When a 2D sheet of WReS4 (P-1, #2) (1-layer) is calculated with r²SCAN+D3(BJ), the E_f is -0.68 eV per atom.

We ran DFT-r2SCAN on MgZr3Ti2 (P4/mmm, #123) and found that its E_f is 0.03 eV per atom.

We ran DFT-r2SCAN on Mg3Y2Lu2Co2 (P2/m, #10) and found that its E_f is -0.09 eV per atom.

When Cd5ZnS4Se2 (Pmm2, #25) is calculated with DFT-PBEsol, the E_f is -0.61 eV per atom.

We ran PET-MAD-S 1.6 (machine-learned potential) on Pd3Au2SnAs2 (Cm) (remark: doubtful: it relaxed to a cell whose proportions differ from the given one's by over 8%) and found that its E_f is -0.18 eV per atom.

When La2NiAgZn (P2_1/m, #11) is calculated with WC (remark: doubtful: it includes the strain energy of another functional's geometry), the E_f is -0.26 eV per atom.

We ran DFT-PBEsol on Ac4Ag4O4SeS3 (I4mm, #107) and found that its E_f is -2.05 eV per atom.

When AgHg2GaSe3S (Cm) is calculated with PET-OMat-S (machine-learned potential), the E_f is -0.32 eV per atom.

We ran optPBE-vdW on CsCaSbCl6 (P312, #149) (remark: doubtful: it includes the strain energy of another functional's geometry) and found that its E_f is -1.88 eV per atom.

We ran PET-OMat-S (machine-learned potential) on Ti3Co3Ni2Al2 (C2/m, #12) and found that its E_f is -0.50 eV per atom.

We ran DFT-HSE06 on Pb6S2Se3Te (C2/m, #12) (remark: doubtful: it includes the strain energy of another functional's geometry) and found that its E_f is -0.55 eV per atom.

We ran DFT-PBEsol on CaHOAt (C2/m) and found that its E_f is -1.87 eV per atom.

We ran DFT-PBEsol on CuAu3 (P6_3/mmc, #194) and found that its E_f is -0.02 eV per atom. In experiments on CuAu3 (phase not stated), the formation enthalpy is -16.1 kJ/mol (298 K).

We ran DFT-PBEsol on FeSi (Pm-3m, #221) and found that its E_f is -0.64 eV per atom. When FeSi (FeSi type, P213) is measured, the formation enthalpy is -19.2 kcal/mol.

We ran DFT (LDA) on Fe2ZnAl (I-4m2, #119) (remark: doubtful: it includes the strain energy of another functional's geometry) and found that its E_f is -0.08 eV per atom.

We ran SCAN+rVV10 on SrGeV2O8 (C2/m, #12) (remark: doubtful: it includes the strain energy of another functional's geometry) and found that its E_f is -2.65 eV per atom.

When HfPd8Al2 (Immm, #71) is calculated with DFT-HSE06 (remark: doubtful: it includes the strain energy of another functional's geometry), the E_f is -0.90 eV per atom.

When ZrSnSe4 (P2_1/m, #11) is calculated with DFT (LDA) (remark: doubtful: it includes the strain energy of another functional's geometry), the E_f is -0.84 eV per atom.

We ran DFT-HSE06 on K3BP2 (C2/c, #15) and found that its E_f is -0.44 eV per atom.

When Ti3Ir2Zn3 (P-62m, #189) is calculated with rev-vdW-DF2 (remark: doubtful: it includes the strain energy of another functional's geometry), the E_f is -0.51 eV per atom.

We ran r²SCAN-L on Sc3BiTe2 (I4/mmm, #139) (remark: doubtful: it includes the strain energy of another functional's geometry) and found that its E_f is -1.05 eV per atom.

When V2Ir3Al (P4/mmm, #123) is calculated with DFT-r2SCAN, the E_f is -0.71 eV per atom.

When TiPd3Zn2 (P4/mmm, #123) is calculated with AM05 (remark: doubtful: it includes the strain energy of another functional's geometry), the E_f is -0.57 eV per atom.

We ran SevenNet-l3i5 (machine-learned potential) on CsRbMn2Br6 (P-6m2, #187) (remark: not the ground state) and found that its E_f is -1.33 eV per atom.

When W2Ru4IrPt (Amm2, #38) is calculated with r²SCAN+SOC, the E_f is -0.24 eV per atom.

When Ti5Ru6As (Immm, #71) is calculated with DFT-PBEsol, the E_f is -0.69 eV per atom.

We ran DFT-HSE06 on PtBi2Se (R-3m, #166) (remark: doubtful: it includes the strain energy of another functional's geometry) and found that its E_f is -0.24 eV per atom.

We ran DFT-r2SCAN on Ge2Si (Cmc2_1, #36) and found that its E_f is 0.03 eV per atom.

We ran DFT-HSE06 on Rh8Ni (I4/mmm, #139) (remark: doubtful: it includes the strain energy of another functional's geometry) and found that its E_f is 0.07 eV per atom.

When Sr4Pt2Cd6Al7Ga (I-42m) is calculated with DFT-r2SCAN, the E_f is -0.40 eV per atom.

When ScNbP (Pnma, #62) is calculated with PET-OMAD-S (machine-learned potential), the E_f is -1.12 eV per atom.

When Ta4MoWO12 (C2/m, #12) is calculated with DFT-r2SCAN, the E_f is -2.49 eV per atom.